1. Cr₂CuAs₂ (No. 11): r²SCAN+rVV10 energy of formation -0.29 eV per atom
2. TaMoFe₄GaGe (No. 123): DFT-r2SCAN energy of formation -0.04 eV per atom